We ran HSE06 on r2SCAN geometries on an O atom (bonded to 3 In; 3.65 Å from the defect) at interstitial H (charge -1; as a hydroxyl; nearest metals Ga at 2.4 Å, Zn at 2.6 Å, Ga at 2.6 Å, Ga at 2.6 Å and In at 2.9 Å) in amorphous In-Ga-Zn oxide (In:Ga:Zn = 2:1:1) (remark: such values missed their lab check; a learned potential made the glass; the structure isn't a minimum in HSE06; metals trap two of the electrons, and in HSE06 such forms are almost never as stable as charge +1; includes a lasting rearrangement of the glass) and found that its ¹⁷O NMR quadrupolar coupling parameter C_Q is 5.14 MHz. When the aqueous cleavage of the Ga-As bond of GaCl2(H2O)-AsH2 (a cluster model of GaAs) by acid hydrolysis with H3O⁺ (3 further explicit waters, etchant at 1 mol/L, hydrolysis) is calculated with ωB97M-V/C-PCM//B3LYP-D4 (remark: this method missed its lab check; in ωB97M-V/SMD it lies below a neighboring minimum, so is no barrier from that side; includes the metal's uptake of water; the metal may hold too few waters), the ΔG of TS2 vs. separated reactants (Ga–As cleavage, 25 °C) is 31.8 kJ/mol. We ran ωB97M-V//ωB97X-D3(BJ) on the gas-phase dissociation ZrCl4(SMe2)⁺ (in loosely held pieces) → ZrCl4⁺ + Me2S (remark: not checked against measurements) and found that its 0 K dissociation energy is 3.09 eV. When the gas-phase ion-pair formation e⁻ + GaMe2(dmae) → GaMe(dmae)⁺ + CH3⁻ + e⁻ (dmae: 2-dimethylaminoethoxo) is calculated with ωB97M-V//ωB97X-D3(BJ) (remark: not checked against measurements), the thermochemical onset at 0 K is 8.37 eV. We ran r2SCAN-D4//ωB97X-D3(BJ) on gaseous C2F3Br (name: bromotrifluoroethylene) (remark: this method's mean absolute error is over its lab check's limit) and found that its vertical IE is 9.51 eV. When monoclinic Hf0.5Zr0.5O2, space group P21/c, doped with lanthanum (6.25% of cation sites) and containing 1.56% compensating oxygen vacancies (polar-phase (001) in-plane lattice, ε∥ = -1%, this phase in its lowest-energy epitaxial orientation, single quasirandom Hf15Zr15La2O63 supercell) is calculated with LDA (remark: not checked against measurements), the relative energy with respect to the ferroelectric Pca2_1 film is -8.0 meV per formula unit. We ran CCSD(T)//ωB97X-D3(BJ) on the protolysis reaction RhCl(CO)2(g) + HN(CH3)2(g) → Rh(N(CH3)2)(CO)2(g) + HCl(g) (remark: the same calculation in ωB97M-V missed its lab check on transition metals' reaction enthalpies) and found that its molar reaction enthalpy ΔrH at T = 298 K is 49.8 kJ/mol. When a rutile cell of 8 TiO2 formula units in which silicon replaces 1 of the titanium atoms (fully strained epitaxial (110) film on SnO2, P1 phase) is calculated with LDA (remark: not checked against measurements; for one orientation of the dopants), the calculated energy band gap is 2.32 eV.